{"formula": "GeHg2SnO5", "sg": "#156", "xc": "revPBE+D3(BJ)", "DOS within ~0.2 eV of EF [states/eV per atom]": 0.175}
{"formula": "CoAgSn8", "sg": "C222", "xc": "vdW-DF-cx", "DOS within ~0.2 eV of EF [states/eV per atom]": 0.486}
{"formula": "LaIrIn5", "sg": "#123", "case": "+1.6% (001) biaxial strain, out-of-plane dimension fixed", "xc": "LDA (VWN)+SOC", "DOS within ~0.2 eV of EF [states/eV per atom]": 0.352}
{"formula": "MoRu", "sg": "#187", "case": "+2.4% (0001) biaxial strain", "xc": "LDA", "DOS within ~0.2 eV of EF [states/eV per atom]": 1.061, "Fermi-surface average of vF [10⁵ m/s]": 4.556, "elastic strain energy [meV per atom]": 28.75, "direction-averaged in-plane stress σip (positive for tension) [GPa]": 13.14}
{"formula": "TaHf4C2N3", "sg": "#166", "case": "+2.4% (0001) biaxial strain", "xc": "LDA", "DOS within ~0.2 eV of EF [states/eV per atom]": 0.281, "elastic strain energy [meV per atom]": 21.20, "direction-averaged in-plane stress σip (positive for tension) [GPa]": 12.53}
{"formula": "SiGe", "sg": "#194", "xc": "PBEsol", "DOS within ~0.2 eV of EF [states/eV per atom]": 0.345, "Fermi-surface average of vF [10⁵ m/s]": 11.72, "E − EWZ [meV per atom]": 245.7}
{"formula": "AlB2-type niobium diboride", "xc": "PBEsol", "DOS within ~0.2 eV of EF [states/eV per atom]": 0.333, "Fermi-surface average of vF [10⁵ m/s]": 8.286}
{"formula": "Zn3InPAs2", "sg": "P-6m2", "xc": "r²SCAN", "DOS within ~0.2 eV of EF [states/eV per atom]": 0.385}